Q: What does PET-OMat-S (machine-learned potential) give for Y4AgAl3 in Pmm2?
A: The shear modulus (Hill average) is 27.59 GPa, the Young's modulus (Hill average) is 71.42 GPa, the Poisson's ratio (Hill average) is 0.294, the longitudinal speed of sound in a polycrystal is 4.553 km/s, the transverse speed of sound in a polycrystal is 2.457 km/s and the elastic Debye temperature is 280.3 K.

Task: estimate the MACE-MPA-0 (machine-learned potential) result for NaPbLaBr6 in P3.
Answer: shear modulus (Hill average) 12.71 GPa, Young's modulus (Hill average) 33.20 GPa, elastic constant C11 41.26 GPa, elastic constant C12 17.96 GPa, elastic constant C13 24.25 GPa and elastic constant C33 42.96 GPa

Task: estimate the rVV10 result for MgMoO4 in C2/c.
Answer: shear modulus (Hill average) 40.66 GPa, Young's modulus (Hill average) 99.22 GPa and Poisson's ratio (Hill average) 0.220

Task: estimate the MACE-MPA-0 (machine-learned potential) result for TiCu2Al in P4/mmm.
Answer: shear modulus (Hill average) 55.67 GPa, Young's modulus (Hill average) 146.6 GPa, elastic constant C11 162.1 GPa, elastic constant C12 101.9 GPa, elastic constant C13 123.7 GPa and elastic constant C33 200.4 GPa

Task: estimate the PET-MAD-S 1.6 (machine-learned potential) result for ordered InP0.5As0.5 in P-4m2.
Answer: shear modulus (Hill average) 26.55 GPa, Young's modulus (Hill average) 69.44 GPa, energy relative to the P3m1 structure -9.87 meV/atom, Poisson's ratio (Hill average) 0.308, Vickers hardness (empirical estimate) 4.009 GPa and longitudinal speed of sound in a polycrystal 4.308 km/s

Task: estimate the MACE-MPA-0 (machine-learned potential) result for SrSnSe2 in P4/mmm.
Answer: shear modulus (Hill average) 22.15 GPa, Young's modulus (Hill average) 56.90 GPa, energy relative to the Cm structure 7.82 meV/atom, Poisson's ratio (Hill average) 0.285, longitudinal speed of sound in a polycrystal 3.789 km/s and transverse speed of sound in a polycrystal 2.079 km/s

Q: What does CHGNet 0.3.0 (machine-learned potential) give for Mg3BeN2O in P4/mmm?
A: The shear modulus (Hill average) is 65.14 GPa, the Young's modulus (Hill average) is 165.1 GPa, the elastic constant C11 is 234.2 GPa, the elastic constant C12 is 69.93 GPa, the elastic constant C13 is 52.78 GPa and the elastic constant C33 is 243.2 GPa.

Q: What does rVV10 give for C17H15NS4 in P1 (remark: doubtful: the cell isn't fully relaxed)?
A: The shear modulus (Hill average) is 4.96 GPa, the Young's modulus (Hill average) is 13.01 GPa and the Poisson's ratio (Hill average) is 0.312.